Computed values

compound  space group  functional  result
F7 Lu1 V1  P21/m  r2SCAN+U  mean Bader charge (Lu) 2.42 e; mean Bader charge (V) 2.47 e; mean Bader charge (F) -0.70 e
Fe1 Ge2 Ho1  P21/m  DFT (r2SCAN)  mean Bader charge (Ho) 1.60 e; mean Bader charge (Fe) -0.21 e; mean Bader charge (Ge) -0.70 e
Cu1 Y2 Zn16  R3m  DFT (r2SCAN)  mean Bader charge (Y) 1.63 e; mean Bader charge (Cu) -0.28 e; mean Bader charge (Zn) -0.19 e
Co2 Ga1 Y6  Immm  DFT (r2SCAN)  mean Bader charge (Y) 1.06 e; mean Bader charge (Co) -1.99 e; mean Bader charge (Ga) -2.39 e
Sb3 Sn1 Y4  Pm-3m  r2SCAN+rVV10  mean Bader charge (Y) 1.70 e; mean Bader charge (Sn) -1.65 e; mean Bader charge (Sb) -1.71 e
P4 Pt2 Sr3  C2/m  DFT (r2SCAN)  mean Bader charge (Sr) 1.43 e; mean Bader charge (Pt) -0.90 e; mean Bader charge (P) -0.62 e
Au1 Cu3 Ge4 Y2  P-4m2  DFT (r2SCAN)  mean Bader charge (Y) 1.75 e; mean Bader charge (Cu) -0.29 e; mean Bader charge (Au) -0.93 e; mean Bader charge (Ge) -0.42 e
Li3Ni3IO8  R-3m  r2SCAN+U  mean Bader charge (Li) 0.91 e; mean Bader charge (Ni) 1.30 e; mean Bader charge (I) 3.57 e; mean Bader charge (O) -1.27 e
O7 P2 W1  P21  r2SCAN+U  mean Bader charge (W) 2.68 e; mean Bader charge (P) 3.90 e; mean Bader charge (O) -1.50 e
K2S2O7  C2/c  DFT (r2SCAN)  mean Bader charge (K) 0.91 e; mean Bader charge (S) 3.98 e; mean Bader charge (O) -1.40 e
Sc4Ta2Ga3N3  C2/c  DFT (r2SCAN)  mean Bader charge (Sc) 1.59 e; mean Bader charge (Ta) 1.26 e; mean Bader charge (Ga) -1.05 e; mean Bader charge (N) -1.91 e
Rh2 Sb1 Sn1  P21/m  DFT (r2SCAN)  mean Bader charge (Rh) -0.58 e; mean Bader charge (Sn) 0.64 e; mean Bader charge (Sb) 0.53 e